DFT results

When the electron-induced loss of a singly charged fluorine cation from gas-phase MoF3Cl2 leaving neutral MoF2Cl2 and 2 free electrons is calculated with CCSD(T)//ωB97X-D3(BJ) (remark: not checked against measurements; some of this molecule's thresholds have a large triples correction), the 0 K thermochemical threshold energy is 21.02 eV.

We ran ωB97M-V//ωB97X-D3(BJ) on the gas-phase dissociative ionization e⁻ + Sn(CH2SiMe3)Cl3 → SnCl3 + CH2SiMe3⁺ (rearranged) + 2 e⁻ (remark: not checked against measurements) and found that its 0 K thermochemical threshold energy is 9.37 eV.

We ran ωB97M-V//ωB97X-D3(BJ) on the gas-phase ion-pair formation e⁻ + MnH(CO)5 → Mn(CO)5⁺ + H⁻ + e⁻ (remark: not checked against measurements; far from the other functionals) and found that its 0 K thermochemical threshold energy is 9.20 eV.

We ran ωB97M-V//ωB97X-D3(BJ) on the gas-phase dissociative electron attachment e⁻ + NiCl2(cod) → NiCl2⁻ + cod (cod: 1,5-cyclooctadiene) (remark: not checked against measurements) and found that its 0 K thermochemical threshold energy is -1.69 eV.

We ran r2SCAN-D4//ωB97X-D3(BJ) on the gas-phase dissociative ionization e⁻ + Ca(allyl)2 → Ca(allyl)⁺ + allyl + 2 e⁻ (remark: not checked against measurements) and found that its 0 K thermochemical threshold energy is 7.62 eV.

We ran CCSD(T)//ωB97X-D3(BJ) on dissociative electron ionisation of an isolated SiF2(SH) molecule into SiF2⁺, neutral SH and 2 outgoing electrons (remark: not checked against measurements) and found that its 0 K thermochemical threshold energy is 12.48 eV.

We ran ωB97M-V//ωB97X-D3(BJ) on the gas-phase dissociative electron attachment e⁻ + ZnCl(OMe) → Zn(OMe)⁻ + Cl (remark: not checked against measurements) and found that its 0 K thermochemical threshold energy is 2.79 eV.

When the gas-phase ion-pair formation e⁻ + MoOCl(NEtMe) → MoCl(NEtMe)⁺ (rearranged) + O⁻ + e⁻ is calculated with ωB97M-V//ωB97X-D3(BJ) (remark: not checked against measurements; a ground state's spin is unsure), the 0 K thermochemical threshold energy is 11.67 eV.

When gas-phase negative ion formation via e⁻ + InCl2I → InClI + Cl⁻ is calculated with PBE0-D3(BJ)//ωB97X-D3(BJ) (remark: not checked against measurements), the 0 K thermochemical threshold energy is 0.04 eV.

When the gas-phase dissociative electron attachment e⁻ + AlH(SMe) → AlH⁻ + SMe is calculated with CCSD(T)//ωB97X-D3(BJ) (remark: not checked against measurements), the 0 K thermochemical threshold energy is 2.16 eV.

When the gas-phase dissociative electron attachment e⁻ + TaCl2(OEt) → TaCl2 + OEt⁻ is calculated with ωB97M-V//ωB97X-D3(BJ) (remark: not checked against measurements; spin-contaminated; a ground state's spin is unsure), the 0 K thermochemical threshold energy is 3.60 eV.

We ran PBE0-D3(BJ)//ωB97X-D3(BJ) on the gas-phase dissociative ionization e⁻ + Nb(OH)2 → Nb(OH)⁺ + OH + 2 e⁻ (remark: not checked against measurements) and found that its 0 K thermochemical threshold energy is 11.97 eV.